{"compound": "Sc₂InSe", "space_group": "P6₃/mmc", "system": "cadmium atom occupying an indium lattice site (Cd_In), 1/8 substitution", "method": "HSE06", "DOS near EF (about ±0.4 eV) [states/eV per atom]": 0.469}
{"compound": "IrRhCoAl₃", "space_group": "P4mm", "method": "r2SCAN", "DOS near EF (about ±0.4 eV) [states/eV per atom]": 0.216, "spin polarization around the Fermi energy [%]": 33.67, "highest spin moment of any atom [Bohr magnetons]": 0.680}
{"compound": "Pd₅Au₂Sb", "space_group": "I4/mmm", "system": "(100) slab, 8.2 Å thick layer", "method": "HSE06", "remark": "doubtful: it includes the strain energy of another functional's geometry", "surface formation energy [J/m^2]": 1.22}
{"compound": "In₃Sn", "space_group": "Pm-3m", "system": "(111) slab, 8.1 Å thick layer", "method": "r2SCAN", "remark": "doubtful", "DOS near EF (about ±0.2 eV) [states/eV per atom]": 0.371}